| Formula | Space group | System | Method | Result | experimental value |
|---|---|---|---|---|---|
| In2W3Ti2K | P4/nmm | - | r2SCAN+rVV10 | crystallographic density Dx 7.75 g cm⁻³; E_compound − E_competing phases 139 meV atom⁻¹; cohesive energy 5.18 eV/atom; D(EF) 0.67 per eV per atom | - |
| AlAg5Te4 | P-42m | - | r2SCAN+rVV10 | crystallographic density Dx 6.70 g cm⁻³; E_compound − E_competing phases 110 meV atom⁻¹; cohesive energy 3.06 eV/atom; D(EF) 0.05 per eV per atom | - |
| Ti3C | P-6m2 | spin-paired calculation | r²SCAN | crystallographic density Dx 4.52 g cm⁻³; cohesive energy 5.93 eV/atom; D(EF) 0.71 per eV per atom | - |
| AuPt7Sb16 | P-1 | - | r2SCAN+rVV10 | crystallographic density Dx 10.58 g cm⁻³; E_compound − E_competing phases 5 meV atom⁻¹; cohesive energy 4.27 eV/atom; D(EF) 0.18 per eV per atom | - |
| HfPtSr2O6 | P2_1/c | spin-paired calculation | r²SCAN | crystallographic density Dx 8.27 g cm⁻³; cohesive energy 5.97 eV/atom | - |
| Ti3Zn2O8 | P4_332 | - | r2SCAN+U | crystallographic density Dx 4.54 g cm⁻³; E_compound − E_competing phases -13 meV atom⁻¹ | density 4.52 g/cm³ (ordered spinel, X-ray density) |
| Ni3Ce4N7 | Immm | - | r2SCAN+rVV10 | crystallographic density Dx 8.01 g cm⁻³; E_compound − E_competing phases 6 meV atom⁻¹; cohesive energy 5.87 eV/atom; D(EF) 0.30 per eV per atom | - |
| CaLi4O3 | R-3m | - | r²SCAN | crystallographic density Dx 2.52 g cm⁻³; E_compound − E_competing phases 17 meV atom⁻¹; cohesive energy 4.38 eV/atom | - |